formula	space group	system	method	remark	result	experiment
ordered In$_{0.5}$Ga$_{0.5}$As (100) surface	#31	6.2 Å film	PBEsol	-	γ$_{surf}$ 0.62 J/m²	-
La3VO6	P-62m	-	PBEsol	-	largest atomic spin magnetic moment 1.614 μ_B	-
NiCoSi$_{4}$ (101) surface	#123	12.3 Å film	PBEsol	-	average nearest-neighbor distance ⟨d$_{NN}$⟩ 2.286 Å; vertical distance between the film's topmost and bottommost nuclei 10.65 Å; smallest interatomic separation 2.253 Å	-
Ta$_{2}$BP (11$\bar{2}$0) surface	#166	10.0 Å film	PBE	-	DOS within ~0.2 eV of E$_{F}$ 0.370 states/eV per atom	-
GaInSc$_{2}$N$_{4}$	#139	substitutional Co on the Ga site ($\mathrm{Co_{Ga}}$), 1 in 4	PBE	-	ΔE$_{sub}$ 1.12 eV	-
rock-salt NaCl	#225	-	PBEsol	-	compression modulus 26 GPa	bulk modulus 24 GPa (rock salt)
WNbSi$_{4}$ (100) surface	#65	9.1 Å film	r2SCAN	-	average nearest-neighbor distance ⟨d$_{NN}$⟩ 2.577 Å; vertical distance between the film's topmost and bottommost nuclei 7.020 Å; smallest interatomic separation 2.497 Å	-
Al$_{2}$Sc$_{2}$YN$_{5}$	#12	-	PBEsol	-	density ρ 4.624 g/cc; average nearest-neighbor distance ⟨d$_{NN}$⟩ 2.072 Å; unit-cell parameter a 9.656 Å; lattice parameter b 4.517 Å; cell parameter along the c axis 6.826 Å; lattice parameter β (conventional cell) 133.1 deg	-
cuprite Cu$_{2}$O	-	substitutional F on the O site ($\mathrm{F_{O}}$), 1 in 8	PBEsol	-	ΔE$_{sub}$ 1.42 eV	-
Al3As2Sb	P3m1	P substituting for As (site 1 of 2), 1 in 8	PBE	-	unit-cell parameter a 4.158 Å; cell parameter along the c axis 10.20 Å; mean distance between the dopant and its 4 nearest neighbours 2.447 Å; ΔV$_{atom}$/V$_{atom}$ -1.014 %	-
H4FeO2Cl2	C2/m	N substituting for O, 25% N	PBE	-	net spin magnetic moment per cell 9 μ_B; largest atomic spin magnetic moment 3.755 μ_B	-
Al$_{3}$Lu	#194	substitutional Zn on the Al site ($\mathrm{Zn_{Al}}$), 1 in 18	r2SCAN	-	DOS within ~0.4 eV of E$_{F}$ 0.339 states/eV per atom	-
Sr2H3NO6	P-62m	-	PBEsol	-	static dielectric constant 9.1	-
Bi$_{4}$Sb$_{2}$Te$_{9}$	#12	-	HSE06@PBE	-	calculated bandgap energy 0.39 eV	-
Ga$_{7}$InSe$_{7}$S	#156	neutral Se vacancy ($\mathrm{V_{Se}}$) (site 4 of 7), 48-atom cell, from the pure elements	PBEsol+D3(BJ)	doubtful: it includes the strain energy of another functional's geometry	defect formation enthalpy ΔH$_{f}$ 3.14 eV	-
CeS	-	(110) slab, about 10 Å thick	r2SCAN	doubtful	DOS within ~0.2 eV of E$_{F}$ 2.636 states/eV per atom	-
BeCd$_{3}$S$_{2}$Se$_{2}$	#35	-	r2SCAN	-	unit-cell parameter a 8.067 Å; lattice parameter b 8.201 Å; cell parameter along the c axis 5.742 Å	-
BaSrZrTiO6	Pmmm	-	PBEsol	doubtful: the cell and its end members may not have kept one structure	mixing enthalpy with respect to P4/mmm Ba$_{2}$ZrTiO$_{6}$ and P4/mmm Sr$_{2}$ZrTiO$_{6}$ 2.568 meV atom⁻¹	-
In$_{4}$Ni$_{8}$ReMn$_{3}$	#221	-	PBE	-	V/N 14.0 Å3/atom	-
AlInNSb (11$\bar{2}$0) surface	#156	7.9 Å film	PBEsol	doubtful: it includes the strain energy of another functional's geometry	γ$_{surf}$ 0.23 J/m²	-
Ga3AlSb4	P3m1	-	PBEsol+D3(BJ)	-	calculated widest gap in the density of states around E$_{F}$ 0.239 eV; calculated highest occupied to lowest unoccupied eigenvalue gap 0.239 eV	-
SnVTiS$_{6}$	#8	nanosheet, 2 layers	PBE+D3(BJ)	-	calculated bandgap energy 0.00 eV	-
Sb$_{2}$SeTe$_{2}$	#1	neutral Te vacancy ($\mathrm{V_{Te}}$) (site 2 of 4), 30-atom cell, from the pure elements	MACE-MPA-0+D3(BJ) (machine-learned potential)	-	defect formation enthalpy ΔH$_{f}$ 1.50 eV	-
CrVH	#8	-	PBE	-	smallest interatomic separation 1.761 Å	-